DFT results

At the MS0 level, the point defect Hf_{La} in La₂IrIn₈ [No. 65] (substitution level 1/6) (remark: doubtful: it includes the strain energy of another functional's geometry) shows a substitution energy of 2.00 eV.

According to PET-MAD-S 1.6 (machine-learned potential), a neutral Pd vacancy (4-fold site) in La2Pd3ZnGe4 [P-4m2] (30-atom cell, from the pure elements) has a formation energy of 1.74 eV.

At the vdW-DF3-opt2 level, a Ni₂AuIn₂(100) slab [No. 127] (3.4 Å thick film) shows a density of states within about 0.2 eV of the Fermi level of 0.816 states/eV per atom.

At the DFT-PBEsol level, a CaSn₂(112̄0) slab [No. 166] (4.4 Å thick film) shows a density of states within about 0.2 eV of the Fermi level of 0.506 states/eV per atom.

At the DFT-PBEsol level, the point defect V_{Y} (q = 0) (site 1 of 2) in CaY₃Si₈ [No. 115] (supercell size: 24 atoms, reference: pure elements) (remark: doubtful) shows a formation energy of 2.93 eV.

According to SCAN+rVV10, the point defect Sc_{In} (q = 0) (site 3 of 3) in Sc₂In₃AlN₆ [No. 25] (supercell size: 48 atoms, reference: pure elements) (remark: doubtful: it includes the strain energy of another functional's geometry) has a formation energy of -4.86 eV.

At the vdW-DF2 level, a SrAg₂GaSi(100) slab [No. 107] (4.4 Å thick film) (remark: doubtful) shows a density of states within about 0.2 eV of the Fermi level of 0.455 states/eV per atom.

According to DFT (LDA), a neutral Zn interstitial in Y3Zn [P4/mmm] (32-atom cell, Y-rich) (remark: doubtful: it includes the strain energy of another functional's geometry) has a formation energy of 0.40 eV.